diamond cubic Si (Fd-3m), Ga on Si's site next to interstitial Fe, charge 0, spin 3/2, about C3v symmetry, nucleus: Si with 4 Si at 2.35 to 2.39 Å and 1 Fe at 2.79 Å, 2.79 Å from the atom with the most spin, mean of 3 alike by HSE06 (remark: the isotropic part lacks core polarization) => smallest-magnitude principal value of the ²⁹Si hyperfine tensor -3.36 MHz, intermediate-magnitude principal value of the ²⁹Si hyperfine tensor -5.36 MHz, largest-magnitude principal value of the ²⁹Si hyperfine tensor -6.20 MHz